| compound | case | functional | remark | E_elec(S = 3/2) − E_elec(S = 1/2) [eV] |
|---|---|---|---|---|
| gaseous PtI2⁺ | doublet, cation of: platinum diiodide | B2GP-PLYP-D3(BJ)//ωB97X-D3(BJ) | the ion may have a lower form | 0.64 |
| gaseous Ta(OMe)2 | name: dimethoxotantalum | r2SCAN-D4//ωB97X-D3(BJ) | a ground state's spin is unsure | 0.05 |
| gaseous MnMe(CO)3⁻ | doublet, anion of: tricarbonyl(methyl)manganese | ωB97M-V//ωB97X-D3(BJ) | - | 0.24 |
| gaseous Ru(dmpd) | name: (2,4-dimethylpentadienyl)ruthenium | ωB97M-V//ωB97X-D3(BJ) | - | 0.32 |
| gaseous Mo(O)H2⁻ | doublet, anion of: dihydridooxomolybdenum | B2GP-PLYP-D3(BJ)//ωB97X-D3(BJ) | a ground state's spin is unsure | 0.06 |
| gaseous Zr(NEt2)2⁻ | doublet, anion of: bis(diethylamido)zirconium | PBE0-D3(BJ)//ωB97X-D3(BJ) | - | 0.26 |
| gaseous Ru(allyl)I⁺ | doublet, cation of: (allyl)iodoruthenium | ωB97M-V//ωB97X-D3(BJ) | a ground state's spin is unsure | 0.02 |
| gaseous W(OMe)3 | name: trimethoxotungsten | ωB97M-V//ωB97X-D3(BJ) | - | 0.22 |
| gaseous WOBr2⁻ | doublet, anion of: dibromooxotungsten | ωB97M-V//ωB97X-D3(BJ) | - | 0.45 |
| gaseous FeI2(CO)3⁺ | doublet, rearranged, cation of: tricarbonyldiiodoiron | r2SCAN-D4//ωB97X-D3(BJ) | the quartet is spin-contaminated, so the true gap may differ much; a ground state's spin is unsure; lacks the spin-orbit correction | 0.59 |
| gaseous Ti(NMe2)2⁻ | doublet, anion of: bis(dimethylamido)titanium | B2GP-PLYP-D3(BJ)//ωB97X-D3(BJ) | spin-contaminated | 0.32 |
| gaseous MoH2F2⁺ | doublet, rearranged, cation of: difluorodihydridomolybdenum | r2SCAN-D4//ωB97X-D3(BJ) | - | 0.13 |
| gaseous TiCl(NH2)⁻ | doublet, anion of: amidochlorotitanium | B2GP-PLYP-D3(BJ)//ωB97X-D3(BJ) | spin-contaminated | 0.15 |
| gaseous Rh(O)H⁻ | doublet, anion of: hydridooxorhodium | r2SCAN-D4//ωB97X-D3(BJ) | a ground state's spin is unsure | 0.39 |
| gaseous RuCl4⁺ | doublet, cation of: ruthenium tetrachloride | PBE0-D3(BJ)//ωB97X-D3(BJ) | - | 0.24 |
| gaseous Co(allyl)⁺ | doublet, cation of: (allyl)cobalt | r2SCAN-D4//ωB97X-D3(BJ) | - | 0.39 |
| gaseous IrOF⁻ | doublet, anion of: fluorooxoiridium | PBE0-D3(BJ)//ωB97X-D3(BJ) | - | 0.34 |
| gaseous W(O)H2⁻ | doublet, anion of: dihydridooxotungsten | PBE0-D3(BJ)//ωB97X-D3(BJ) | a ground state's spin is unsure | 0.00 |
| gaseous MnI(CO)3⁻ | doublet, anion of: tricarbonyliodomanganese | B2GP-PLYP-D3(BJ)//ωB97X-D3(BJ) | spin-contaminated | 1.11 |
| gaseous Mo(CO)3⁺ | doublet, cation of: tricarbonylmolybdenum | r2SCAN-D4//ωB97X-D3(BJ) | - | 0.44 |
| gaseous Ni(NH2)2⁺ | doublet, cation of: diamidonickel | PBE0-D3(BJ)//ωB97X-D3(BJ) | a ground state's spin is unsure | 0.03 |
| gaseous RuF3Cl⁺ | doublet, cation of: chlorotrifluororuthenium | B2GP-PLYP-D3(BJ)//ωB97X-D3(BJ) | a ground state's spin is unsure | 0.17 |
| gaseous ZrHF⁻ | doublet, anion of: fluorohydridozirconium | r2SCAN-D4//ωB97X-D3(BJ) | - | 0.10 |
| gaseous TiCl2(NH3)⁻ | doublet, anion of: amminedichlorotitanium | B2GP-PLYP-D3(BJ)//ωB97X-D3(BJ) | a ground state's spin is unsure | 0.11 |
| gaseous Zr(OEt) | name: ethoxozirconium | B2GP-PLYP-D3(BJ)//ωB97X-D3(BJ) | spin-contaminated | 0.45 |
| gaseous BiBr⁻ | doublet, anion of: bismuth monobromide | B2GP-PLYP-D3(BJ)//ωB97X-D3(BJ) | - | 0.18 |
| gaseous Fe(dmbd)(CO)2⁺ | doublet, cation of: dicarbonyl(2,3-dimethylbutadiene)iron | ωB97M-V//ωB97X-D3(BJ) | a ground state's spin is unsure | 0.09 |
| gaseous Ir(thd)⁻ | doublet, anion of: (2,2,6,6-tetramethyl-3,5-heptanedionato)iridium | B2GP-PLYP-D3(BJ)//ωB97X-D3(BJ) | a ground state's spin is unsure; spin-contaminated | 0.08 |
| gaseous Mo(NtBu)(NH2)2⁻ | doublet, anion of: diamido(tert-butylimido)molybdenum | ωB97M-V//ωB97X-D3(BJ) | - | 0.39 |
| gaseous Ru(PH3)⁻ | doublet, anion of: (phosphine)ruthenium | B2GP-PLYP-D3(BJ)//ωB97X-D3(BJ) | a ground state's spin is unsure | 0.12 |
| gaseous Rh(acac)⁻ | doublet, anion of: (acetylacetonato)rhodium | r2SCAN-D4//ωB97X-D3(BJ) | a ground state's spin is unsure | 0.09 |
| gaseous ZrH2⁻ | doublet, anion of: zirconium dihydride | r2SCAN-D4//ωB97X-D3(BJ) | - | 0.00 |